Relaxed structures from a DFT study of randomly placed Mg atoms on Si sites in NiSi (Pnma); 3.1 per 100 lattice sites, or 6% of the Si sites

They can include metastable forms, forms that only their symmetry keeps from distorting, and reference structures, such as a clean host or a free molecule. Many lattices were held, and may come from another functional. Learned potentials proposed many of the starting structures, and made any amorphous part.

A periodic cell (6 Mg, 96 Ni and 90 Si atoms), relaxed in PBEsol with the lattice free:
192
Lattice="-0.0109 6.5965 -11.1707 -10.372 -6.5993 -5.5968 -10.3608 6.599 5.5768" pbc="T T T"
Ni -10.485 -0.847 -15.051
Si -12.01 0.838 -14.459
Si -13.889 2.5 -13.51
Si -8.73 2.492 -13.53
Ni -5.102 4.096 -12.962
Ni -10.339 0.834 -12.919
Ni -15.535 4.128 -12.879
Ni -10.341 4.148 -12.938
Ni -12.872 0.829 -12.25
Ni -7.732 4.121 -12.27
Ni -7.811 0.826 -12.196
Ni -12.957 4.134 -12.206
Si -6.136 2.433 -11.712
Si -11.331 2.492 -11.661
Si -11.295 -0.835 -11.65
Si -11.328 5.741 -11.608
Si -6.071 5.68 -11.573
Si -16.543 5.765 -11.519
Si -14.558 0.801 -10.76
Si -9.488 4.024 -10.755
Si -4.198 4.069 -10.789
Si -9.451 -2.484 -10.706
Si -9.42 0.876 -10.662
Si -14.64 4.106 -10.666
Ni -18.503 5.748 -10.371
Ni -7.842 -0.833 -10.15
Ni -7.766 2.55 -10.157
Ni -7.909 5.521 -10.191
Ni -13.003 -0.855 -10.147
Ni -13.013 2.473 -10.132
Ni -12.965 5.8 -10.111
Ni -2.613 5.758 -10.124
Ni -10.44 -0.823 -9.459
Ni -15.525 2.348 -9.464
Ni -10.511 2.461 -9.465
Ni -10.425 5.733 -9.452
Ni -15.397 5.817 -9.46
Ni -10.409 -4.122 -9.422
Ni -5.224 2.506 -9.446
Ni -5.113 5.61 -9.445
Mg -6.83 7.401 -9.074
Mg -17.205 4.16 -9.026
Mg -17.297 7.31 -8.992
Si -12.044 -2.497 -8.863
Si -12.06 0.81 -8.855
Si -6.854 0.847 -8.872
Si -12.041 4.123 -8.843
Si -6.813 4.148 -8.774
Si -1.662 4.1 -8.83
Si -11.966 7.404 -8.825
Si -8.72 -0.789 -7.984
Si -19.15 5.747 -7.951
Si -8.703 5.716 -7.982
Si -13.871 9.037 -8.006
Si -8.724 9.04 -7.963
Si -13.901 -0.829 -7.94
Si -13.897 2.491 -7.918
Si -3.539 2.477 -7.929
Si -13.841 5.782 -7.891
Si -3.487 5.772 -7.908
Mg -8.723 2.49 -7.734
Ni -10.346 -2.44 -7.359
Ni -5.14 0.828 -7.353
Ni -10.346 10.705 -7.365
Ni -10.406 0.691 -7.335
Ni -15.487 0.851 -7.328
Ni -5.099 4.143 -7.299
Ni -15.442 4.151 -7.281
Ni -10.407 4.26 -7.306
Ni -15.446 7.373 -7.284
Ni -10.312 7.373 -7.335
Ni -5.046 7.453 -7.328
Ni -12.926 -2.48 -6.666
Ni -7.743 -2.402 -6.687
Ni -12.939 0.818 -6.652
Ni -7.788 7.363 -6.664
Ni -12.889 10.708 -6.709
Ni -7.627 0.62 -6.6
Ni -18.157 4.113 -6.618
Ni -12.919 4.111 -6.62
Ni -2.545 4.098 -6.621
Ni -12.9 7.453 -6.625
Ni -7.748 10.655 -6.629
Ni -7.619 4.324 -6.541
Si -11.319 -4.102 -6.065
Si -16.522 2.512 -6.095
Si -11.281 2.462 -6.149
Si -6.165 2.477 -6.105
Si -16.539 5.771 -6.103
Si -6.06 5.884 -6.05
Si -11.301 9.063 -6.074
Si -11.307 12.368 -6.08
Si -6.047 -0.883 -6.011
Si -11.348 -0.841 -6.02
Si -11.356 5.792 -6.002
Si -6.156 9.009 -6.044
Si -14.599 -2.442 -5.177
Si -9.48 -2.4 -5.177
Si -9.38 0.827 -5.172
Si -4.283 0.822 -5.158
Si -9.489 7.359 -5.155
Si -9.469 -5.679 -5.11
Si -14.628 0.831 -5.131
Si -14.625 4.118 -5.112
Si -9.396 4.125 -5.144
Si -4.26 4.105 -5.108
Si -14.629 7.428 -5.128
Si -9.476 10.609 -5.141
Ni -7.921 -3.951 -4.604
Ni -18.192 2.441 -4.551
Ni -13.002 2.451 -4.575
Ni -7.799 2.486 -4.598
Ni -7.911 8.888 -4.598
Ni -12.997 9.058 -4.551
Ni -12.994 -4.102 -4.541
Ni -7.812 -0.882 -4.524
Ni -13.028 -0.804 -4.535
Ni -2.653 2.441 -4.53
Ni -13.048 5.774 -4.526
Ni -7.793 5.864 -4.527
Ni -10.445 -4.051 -3.851
Ni -10.421 -0.787 -3.855
Ni -5.26 2.447 -3.853
Ni -15.609 2.455 -3.861
Ni -10.455 2.456 -3.947
Ni -15.616 5.786 -3.861
Ni -10.444 5.753 -3.851
Ni -15.601 -0.839 -3.835
Ni -5.305 -0.651 -3.772
Ni -5.216 5.804 -3.849
Ni -10.445 9.019 -3.839
Si -6.785 -2.503 -3.268
Si -12.033 0.842 -3.257
Si -17.218 4.119 -3.303
Si -12.027 4.093 -3.307
Si -6.847 4.16 -3.283
Si -12.051 -2.438 -3.248
Si -17.216 0.827 -3.225
Si -6.903 0.851 -3.211
Si -1.637 0.88 -3.169
Si -12.051 7.401 -3.246
Si -6.827 7.464 -3.212
Si -8.69 -0.818 -2.357
Si -8.711 5.786 -2.394
Si -13.911 -0.822 -2.32
Si -3.541 -0.794 -2.345
Si -19.069 2.509 -2.34
Si -13.93 2.476 -2.333
Si -3.564 2.455 -2.326
Si -13.932 5.73 -2.314
Si -8.706 9.041 -2.341
Mg -8.722 2.489 -2.143
Ni -15.544 4.089 -1.798
Ni -5.142 4.126 -1.762
Ni -10.384 4.276 -1.756
Ni -10.378 0.677 -1.738
Ni -15.528 0.798 -1.73
Ni -5.151 0.843 -1.673
Ni -10.332 7.41 -1.748
Ni -10.328 10.689 -1.741
Ni -12.933 0.83 -1.077
Ni -12.848 4.098 -1.141
Ni -12.932 7.433 -1.068
Ni -2.58 0.834 -1.004
Ni -18.102 0.881 -1.044
Ni -7.651 4.368 -1.024
Ni -7.726 7.369 -1.032
Ni -7.617 0.644 -0.948
Si -11.236 2.461 -0.581
Si -11.302 9.051 -0.452
Si -16.499 2.488 -0.418
Si -6.174 2.511 -0.442
Si -11.345 5.812 -0.434
Si -6.053 5.823 -0.421
Si -9.372 0.789 0.44
Si -9.461 4.223 0.381
Si -14.604 0.888 0.461
Si -9.431 7.414 0.461
Si -4.272 0.833 0.561
Mg -14.538 4.121 0.612
Ni -7.925 2.662 0.932
Ni -12.85 2.348 1.01
Ni -7.802 5.783 1.109
Ni -12.945 5.95 1.092
Ni -10.378 2.487 1.678
Ni -5.154 2.62 1.731
Ni -15.633 2.384 1.803
Ni -10.393 5.804 1.774
Si -12.026 4.129 2.214
Si -6.848 4.09 2.368
Si -8.693 5.77 3.307
Ni -10.295 7.448 3.864

A periodic cell (6 Mg, 96 Ni and 90 Si atoms), relaxed in PBEsol with the lattice free:
192
Lattice="-0.0037 -0.0075 -11.2109 -10.4057 -9.863 -0.0099 -10.3971 9.8544 0.0032" pbc="T T T"
Si -9.477 -5.78 -10.769
Si -9.472 -2.468 -10.757
Si -19.921 0.815 -10.768
Si -9.446 0.822 -10.763
Si -4.295 0.811 -10.754
Si -14.683 4.082 -10.758
Si -9.475 4.107 -10.764
Si -9.457 7.367 -10.803
Si -14.615 -5.711 -10.722
Si -14.63 -2.469 -10.713
Si -4.292 -2.478 -10.741
Si -14.614 0.774 -10.729
Ni -12.983 -4.089 -10.184
Ni -7.864 -4.141 -10.165
Ni -18.367 -0.806 -10.164
Ni -12.988 -0.839 -10.173
Ni -7.848 -0.829 -10.16
Ni -2.653 -0.836 -10.177
Ni -2.676 2.438 -10.16
Ni -13.033 2.467 -10.171
Ni -7.84 2.486 -10.171
Ni -7.864 -7.365 -10.083
Ni -13.086 5.727 -10.138
Ni -7.866 5.684 -10.136
Ni -10.462 -7.409 -9.453
Ni -15.699 -4.123 -9.475
Ni -10.448 -4.117 -9.488
Ni -5.261 -4.129 -9.47
Ni -15.673 -0.83 -9.491
Ni -10.432 -0.806 -9.468
Ni -5.265 -0.822 -9.467
Ni -15.651 2.445 -9.453
Ni -10.436 2.446 -9.473
Ni -5.255 2.472 -9.488
Ni -10.469 5.754 -9.457
Ni -10.485 8.99 -9.489
Si -17.308 -2.443 -8.972
Si -12.072 -5.772 -8.87
Si -6.878 -2.49 -8.884
Si -17.27 0.773 -8.897
Si -6.873 0.828 -8.881
Si -1.664 0.797 -8.88
Si -12.053 4.091 -8.874
Si -6.864 4.101 -8.853
Si -12.1 7.382 -8.87
Si -6.869 -5.751 -8.849
Si -12.025 -2.458 -8.815
Si -12.057 0.823 -8.842
Si -19.171 -0.851 -7.986
Si -8.732 -0.815 -7.962
Si -3.56 -0.802 -7.964
Si -13.937 2.415 -7.99
Si -8.727 2.477 -7.965
Si -3.549 2.479 -7.988
Si -8.756 5.733 -7.984
Si -8.749 -7.395 -7.907
Si -8.791 -4.153 -7.94
Si -13.962 5.721 -7.946
Mg -13.925 -4.096 -7.75
Mg -13.95 -0.843 -7.755
Ni -10.364 -9.102 -7.386
Ni -10.38 -5.827 -7.385
Ni -15.774 -2.479 -7.377
Ni -5.174 -2.457 -7.371
Ni -10.289 -2.434 -7.355
Ni -5.181 0.845 -7.356
Ni -10.318 0.875 -7.35
Ni -15.539 4.061 -7.372
Ni -10.353 4.112 -7.364
Ni -10.398 7.387 -7.371
Ni -15.645 0.955 -7.318
Ni -5.228 3.954 -7.336
Ni -7.717 -5.721 -6.703
Ni -7.755 -2.483 -6.688
Ni -18.168 0.777 -6.675
Ni -7.763 0.813 -6.662
Ni -2.582 0.852 -6.675
Ni -12.933 4.055 -6.688
Ni -7.776 4.112 -6.66
Ni -7.829 7.346 -6.739
Ni -12.99 7.387 -6.679
Ni -12.849 -5.995 -6.599
Ni -12.882 1.024 -6.574
Ni -12.638 -2.451 -6.468
Si -11.314 -4.19 -6.101
Si -6.136 -4.125 -6.096
Si -16.523 -0.821 -6.105
Si -6.154 -0.824 -6.075
Si -1.001 -0.82 -6.078
Si -11.307 -0.707 -6.063
Si -11.368 5.742 -6.084
Si -6.122 5.711 -6.129
Si -11.269 -7.523 -6.021
Si -6.181 2.434 -6.013
Si -16.567 2.501 -5.994
Si -11.256 2.515 -6.013
Si -14.572 -2.505 -5.356
Si -14.64 -5.787 -5.2
Si -9.458 -2.498 -5.178
Si -4.295 -2.485 -5.167
Si -4.284 0.818 -5.153
Si -14.614 4.134 -5.214
Si -9.52 7.393 -5.188
Si -19.773 0.699 -5.114
Si -14.687 0.846 -5.1
Si -9.433 0.814 -5.113
Si -9.429 4.155 -5.142
Mg -9.506 -5.716 -4.954
Ni -18.24 -1.068 -4.683
Ni -7.897 -7.418 -4.635
Ni -13.023 -4.163 -4.585
Ni -2.707 -0.849 -4.557
Ni -13.029 -0.733 -4.562
Ni -13.054 5.763 -4.565
Ni -7.813 5.824 -4.593
Ni -7.761 -3.983 -4.533
Ni -7.833 -0.861 -4.541
Ni -2.659 2.39 -4.52
Ni -12.984 2.499 -4.528
Ni -7.85 2.475 -4.522
Ni -5.237 -4.154 -3.876
Ni -15.599 -4.075 -3.946
Ni -15.535 -1.039 -3.923
Ni -10.424 -0.859 -3.86
Ni -5.254 -0.832 -3.86
Ni -15.541 2.621 -3.89
Ni -10.481 5.763 -3.89
Ni -10.538 9.028 -3.905
Ni -10.565 -7.652 -3.841
Ni -10.555 -3.903 -3.79
Ni -10.405 2.509 -3.842
Ni -5.255 2.468 -3.848
Si -12.012 -5.804 -3.323
Si -6.914 -5.793 -3.345
Si -12.144 -2.384 -3.259
Mg -17.163 0.751 -3.341
Si -12.011 0.832 -3.258
Si -6.866 0.813 -3.259
Si -6.824 4.171 -3.298
Si -12.098 7.394 -3.253
Si -17.225 -2.463 -3.181
Si -6.837 -2.456 -3.209
Si -1.756 0.73 -3.199
Si -12.052 4.144 -3.248
Si -8.793 -7.448 -2.492
Si -13.859 -4.169 -2.423
Si -8.766 -4.122 -2.38
Si -13.836 2.544 -2.388
Si -13.969 5.718 -2.352
Si -8.759 5.759 -2.449
Si -13.999 -0.79 -2.302
Si -8.731 -0.826 -2.33
Si -3.595 -0.843 -2.315
Si -8.721 2.512 -2.321
Si -3.553 2.47 -2.343
Mg -19.174 -0.836 -2.134
Ni -10.364 -5.799 -1.792
Ni -15.434 -2.68 -1.792
Ni -10.33 0.837 -1.75
Ni -15.591 4.05 -1.755
Ni -5.135 4.153 -1.76
Ni -10.483 -8.951 -1.695
Ni -5.167 -2.501 -1.722
Ni -10.366 -2.433 -1.732
Ni -5.18 0.834 -1.739
Ni -15.344 1.068 -1.724
Ni -10.352 4.156 -1.748
Ni -10.462 7.232 -1.736
Ni -12.95 -5.771 -1.074
Ni -7.797 -5.84 -1.1
Ni -12.944 -2.472 -1.073
Ni -7.751 0.842 -1.059
Ni -12.898 0.857 -1.062
Ni -7.754 4.192 -1.079
Ni -7.762 -2.487 -1.046
Ni -2.606 0.816 -1.037
Ni -18.238 1.159 -0.953
Ni -12.954 4.137 -1.034
Ni -7.736 7.069 -1.012
Ni -13.008 7.35 -1.049
Mg -16.582 -0.788 -0.679
Si -6.182 -4.174 -0.476
Si -11.331 -4.119 -0.498
Si -0.958 -0.859 -0.529
Si -11.333 -0.807 -0.461
Si -6.156 -0.826 -0.46
Si -11.322 2.487 -0.465
Si -6.14 2.518 -0.478
Si -11.379 -7.371 -0.414
Si -16.519 2.446 -0.395
Si -11.375 5.721 -0.389
Si -6.068 5.722 -0.384

A periodic cell (6 Mg, 96 Ni and 90 Si atoms), relaxed in PBEsol with the lattice free:
192
Lattice="5.1918 0.0003 -11.1866 10.4052 6.5664 5.6028 5.196 -13.1247 0.0025" pbc="T T T"
Si 6.114 -2.43 -10.717
Ni 7.782 -0.807 -10.161
Ni 7.737 -7.365 -10.118
Ni 7.686 -4.075 -10.123
Ni 10.268 -10.847 -9.385
Ni 10.237 -7.185 -9.372
Ni 10.343 -4.107 -9.419
Ni 5.145 -0.788 -9.413
Si 13.871 -9.003 -8.961
Si 8.797 -9.03 -8.907
Si 8.726 -2.45 -8.855
Si 8.657 -5.677 -8.805
Si 8.759 0.769 -8.815
Si 12.054 -7.326 -8.005
Si 12.062 -0.813 -7.996
Si 12.02 -10.688 -7.946
Si 6.87 -7.443 -7.887
Si 6.801 -4.099 -7.936
Si 12.057 -4.078 -7.911
Si 6.871 -0.832 -7.939
Mg 12.047 2.467 -7.714
Ni 10.481 -8.98 -7.388
Ni 15.51 -8.883 -7.373
Ni 15.67 -5.764 -7.312
Ni 10.427 -5.693 -7.311
Ni 5.233 -2.456 -7.338
Ni 10.433 -2.444 -7.349
Ni 10.384 0.657 -7.316
Ni 5.254 0.775 -7.302
Ni 7.938 -9.085 -6.709
Ni 13.003 -9.007 -6.706
Ni 7.83 -5.715 -6.653
Ni 13.044 -2.41 -6.654
Ni 7.936 -12.087 -6.59
Ni 13.032 -5.718 -6.632
Ni 7.812 -2.496 -6.645
Ni 13.134 0.595 -6.576
Ni 7.829 0.804 -6.646
Ni 13.154 4.299 -6.584
Si 9.485 2.468 -6.177
Si 9.446 -7.375 -6.087
Si 14.664 -4.103 -6.054
Si 4.185 -0.836 -6.09
Si 14.62 2.461 -6.1
Si 9.566 -10.613 -6.037
Si 14.607 -7.354 -6.031
Si 9.464 -4.079 -6.032
Si 9.421 -0.873 -6.009
Si 14.728 -0.893 -5.989
Si 14.721 5.792 -5.98
Si 6.125 -5.767 -5.172
Si 11.346 0.786 -5.176
Si 11.347 4.158 -5.198
Si 11.376 -8.99 -5.125
Si 16.544 -5.79 -5.081
Si 11.341 -5.738 -5.116
Si 6.135 -2.453 -5.105
Si 16.573 -2.472 -5.129
Si 11.328 -2.445 -5.149
Si 6.148 0.768 -5.111
Si 16.502 0.824 -5.107
Mg 6.173 -8.995 -4.94
Ni 12.943 -7.368 -4.566
Ni 7.747 -4.129 -4.555
Ni 12.954 -4.055 -4.568
Ni 18.156 -4.118 -4.558
Ni 2.516 -0.803 -4.592
Ni 7.766 -0.84 -4.552
Ni 7.79 2.445 -4.623
Ni 12.94 2.46 -4.608
Ni 7.852 -10.749 -4.5
Ni 18.176 -7.367 -4.527
Ni 7.825 -7.221 -4.534
Ni 12.957 -0.863 -4.502
Ni 10.373 -10.661 -3.884
Ni 10.318 -7.371 -3.905
Ni 15.459 -7.412 -3.877
Ni 5.142 -4.14 -3.86
Ni 10.351 -4.072 -3.851
Ni 15.547 -4.096 -3.867
Ni 5.07 -0.845 -3.899
Ni 10.358 2.467 -3.924
Ni 15.519 2.478 -3.859
Ni 5.043 -7.17 -3.778
Ni 10.348 -0.828 -3.825
Ni 15.575 -0.847 -3.822
Si 13.916 -9.056 -3.27
Si 8.716 -8.99 -3.343
Si 13.913 -5.721 -3.257
Si 3.513 -2.458 -3.275
Si 8.741 0.831 -3.261
Si 13.932 0.814 -3.279
Si 19.078 -5.766 -3.179
Si 8.765 -5.701 -3.214
Si 8.723 -2.476 -3.226
Si 13.927 -2.467 -3.228
Si 3.554 0.787 -3.235
Si 13.921 4.103 -3.244
Si 6.845 -10.644 -2.36
Si 6.794 -7.342 -2.35
Si 6.867 -4.076 -2.368
Si 12.071 -4.105 -2.378
Si 17.244 -4.07 -2.357
Si 1.637 -0.806 -2.38
Si 6.88 2.45 -2.425
Si 12.059 2.476 -2.417
Si 12.056 -0.825 -2.314
Mg 6.82 -0.812 -2.15
Mg 12.052 -7.411 -2.133
Mg 17.214 -7.374 -2.118
Ni 10.358 -9.199 -1.759
Ni 5.22 -9.017 -1.804
Ni 15.607 -2.455 -1.759
Ni 10.467 0.839 -1.753
Ni 15.635 0.79 -1.769
Ni 5.214 -5.633 -1.718
Ni 10.411 -5.604 -1.725
Ni 15.562 -5.563 -1.737
Ni 5.142 -2.622 -1.734
Ni 10.451 -2.491 -1.724
Ni 5.176 1.002 -1.715
Ni 10.388 3.945 -1.747
Ni 7.863 -8.968 -1.147
Ni 7.839 -5.707 -1.061
Ni 2.609 -2.424 -1.056
Ni 2.625 0.801 -1.069
Ni 13.039 0.863 -1.065
Ni 13.124 -9.273 -1.007
Ni 13.116 -5.536 -0.988
Ni 7.933 -2.635 -0.973
Ni 13.027 -2.486 -1.029
Ni 7.933 1.024 -1.001
Ni 13.126 3.893 -0.995
Si 9.51 -7.394 -0.571
Si 14.64 -7.383 -0.613
Si 4.267 -7.347 -0.456
Si 4.305 -0.812 -0.548
Si 9.42 -0.812 -0.506
Si 9.353 -10.637 -0.392
Si 4.191 -4.11 -0.378
Si 14.634 -0.814 -0.441
Si 14.715 2.407 -0.42
Si 9.502 -4.12 -0.347
Si 14.68 -4.014 -0.344
Si 9.563 2.422 -0.333
Si 6.125 -12.302 0.429
Si 11.371 -9.102 0.427
Si 6.126 -5.749 0.439
Si 11.377 -5.741 0.429
Si 16.551 -5.67 0.392
Si 6.152 -2.502 0.415
Si 11.344 4.108 0.419
Si 11.336 -2.452 0.479
Si 11.346 0.81 0.469
Si 6.17 0.887 0.451
Mg 6.151 -8.991 0.62
Ni 12.976 -7.42 0.957
Ni 7.873 -7.207 1.024
Ni 7.749 -0.825 0.998
Ni 7.757 -10.815 1.102
Ni 7.759 -4.162 1.102
Ni 12.937 -4.073 1.118
Ni 12.939 -0.796 1.069
Ni 7.819 2.46 1.104
Ni 12.941 2.45 1.089
Ni 10.384 -7.4 1.675
Ni 15.559 -7.336 1.688
Ni 5.174 -0.836 1.69
Ni 10.352 -0.822 1.748
Ni 5.096 2.467 1.726
Ni 15.464 -4.278 1.835
Ni 10.397 -4.114 1.794
Ni 10.37 2.462 1.802
Si 13.877 -5.817 2.35
Si 8.751 -2.469 2.327
Si 13.979 -2.435 2.321
Si 8.794 -5.724 2.407
Si 8.741 0.796 2.371
Si 13.857 0.874 2.421
Si 8.766 4.135 2.354
Si 12.049 -7.441 3.196
Si 12.105 -4.111 3.305
Si 12.055 -0.836 3.267
Si 12.053 2.474 3.3
Ni 10.467 -2.488 3.846
Ni 15.637 -5.767 3.853
Ni 10.455 0.793 3.873
Ni 10.466 4.139 3.863
Ni 13.034 -5.812 4.542
Ni 13.081 -2.44 4.556
Ni 13.012 0.81 4.59
Si 14.663 -4.116 5.126
